First-principles data

Calculations on V$_{In}$–H$_{i}$ in bixbyite indium oxide (charge -1, spin 1/2, on the In site with 6 O at a mean 2.19 Å, about C1 symmetry, nucleus: In with 6 O at 2.09 to 2.21 Å, 2.18 Å from the atom with the most spin) with r2SCAN on HSE06 geometries (remark: this charge is never the stable one) yield a NQCC of ¹¹⁵In of -158 MHz and a Voronoi atomic spin population ρ of -0.009 electrons.
Calculations on Al(N(CH$_{3}$)$_{2}$)2Cl* → Al(N(CH$_{3}$)$_{2}$)Cl* + N(CH$_{3}$)$_{2}$* on the Al-terminated RuAl(100) surface with rev-vdW-DF2 yield a r(Al···N) of the scissile bond in the transition structure of 3.16 Å, a magnitude of the imaginary frequency at the transition state in the rigid-slab approximation of 151 cm^-1, a Bader charge on the adsorbate in the transition state (net) of -0.59 e and a ΔE$_{ZPE}$‡ for the forward reaction of -0.07 eV.
Calculations on perovskite SrTiO3 with 6 La for Sr and 6 Al for Ti in 8 formula units (one quasi-random cell, stress-free, space group Ama2) with PBEsol (remark: not checked against measurements) yield a lowest optical phonon frequency ω(Γ) for the 40-atom cell with no LO-TO correction of 56 cm^-1 and a highest optic-mode wavenumber at the Brillouin-zone centre (cell of 40 atoms, LO–TO splitting omitted) of 797 cm^-1.
Calculations on B2 IrAl (Pm-3m) with TASK (remark: not checked against measurements) yield an areal ballistic conductance for transport normal to the (001) plane of 0.320 ×10¹⁵ S/m², an areal ballistic conductance for transport normal to the (110) plane of 0.307 ×10¹⁵ S/m², an areal ballistic conductance for transport normal to the (111) plane of 0.308 ×10¹⁵ S/m² and a ⟨G/A⟩ in the ballistic limit, averaged over all plane normals of 0.310 ×10¹⁵ S/m².
With HSE06, we obtain for the point defect La$_{Hf}$ in monoclinic hafnium oxide (charge +2, spin 3/2, about C1 symmetry, nucleus: La with 7 O at 2.34 to 2.42 Å, part of the defect, 4.31 Å from the atom with the most spin) (remark: a lower, rearranged state exists; the isotropic part lacks core polarization) a ¹³⁹La isotropic hyperfine coupling constant of 68.0 MHz and a lanthanum-139 axial hyperfine parameter b (with A∥ = a + 2b) of -9.98 MHz.
Calculations on V$_{O}$–H$_{i}$ in beta-gallium oxide (charge +1, on the O site with 3 Ga at 1.84 to 1.94 Å, atom: Ga with 5 O at 1.90 to 2.02 Å, 2.1 Å from the defect) with PBEsol ΔSCF on r2SCAN geometries (remark: such values missed their lab check, which had only other elements; the H fills the vacancy) yield a ΔE$_{B}$(Ga 2p) relative to the same site in the perfect lattice of 0.75 eV and a Ga 2p BE shift referenced to the mean over Ga sites in the pristine host of 0.69 eV.
Calculations on a C atom (bonded to 3 H and C; one of 3 alike) of intact adsorbed (2,4-dimethylpentadienyl)(ethylcyclopentadienyl)ruthenium on dried amorphous SiO2, with strained, exposed Si and 1.4 free OH per nm² (coverage 0.69 per nm²) with r2SCAN ΔSCF on r2SCAN+rVV10 geometries (remark: not checked against measurements; one small patch, and a learned potential made the glass; the surface is metastable, as it has a lower form) yield a core-level C 1s binding-energy shift (relative to C bonded to 3 H and C in gaseous Ru(EtCp)(dmpd), 1.51 Å from its heavy neighbour) of 1.04 eV, an initial-state part of the C 1s shift (relative to C bonded to 3 H and C in gaseous Ru(EtCp)(dmpd), 1.51 Å from its heavy neighbour) of 1.82 eV and a final-state (screening) part of the C 1s shift (relative to C bonded to 3 H and C in gaseous Ru(EtCp)(dmpd), 1.51 Å from its heavy neighbour) of -0.78 eV.
Calculations on a single Rh adatom at an A step (with a square microfacet), with In in every second site of its edge, of Rh(111) with PBEsol (remark: the added element's arrangement is assumed) yield a closest Rh contact distance at the base of the step of 2.51 Å, an AIM atomic charge at the step's foot of -0.10 e and a magnitude of the Hirshfeld-partitioned spin moment at the step foot of 0.00 μ_B.
With PBEsol on HSE06 geometries, we obtain for the point defect B$_{Al}$ in wurtzite aluminum nitride (P6$_{3}$mc, No. 186) (charge +1, spin 1/2, about Cs symmetry, nucleus: Al with 4 N at 1.87 to 1.90 Å, 1.9 Å from the atom with the most spin) (remark: the isotropic part lacks core polarization) a ²⁷Al Fermi contact coupling A$_{iso}$ of -21.2 MHz and a ²⁷Al anisotropic hyperfine constant b (A∥ = a + 2b) of 1.12 MHz.
With optB88-vdW//rev-vdW-DF2, we obtain for the reaction Si(CH3)3(N(CH3)2)* → Si(CH3)2(N(CH3)2)* + CH3* on Mo(110) (remark: the same calculation in rev-vdW-DF2 missed its lab check) an energy barrier for the surface reaction from the adsorbed initial state of 0.63 eV and a transition-state energy relative to the gas-phase reactant of -0.54 eV.
Calculations on a C atom (bonded to 3 H and O) of intact adsorbed MeOH on bare NiSi (010) substrate (Pnma axes, b < a, c) (at a coverage of 0.89/nm²) with PBEsol ΔSCF on r2SCAN+rVV10 geometries (remark: its lab check passed, but had no case like this; the thin slab distorts; the surface is metastable, as it has a lower form) yield a C 1s core-electron binding energy (CEBE) from E$_{F}$ on a scale anchored to one measured line of 286.87 eV.
Calculations on the gas-phase dissociative ionization e⁻ + CF3CH=CHCF3 → CF3CHCH⁺ + CF3 + 2 e⁻ (parent molecule: (E)-1,1,1,4,4,4-hexafluoro-2-butene) with PBE0-D3(BJ)//ωB97X-D3(BJ) yield a 0 K thermochemical threshold energy of 13.80 eV.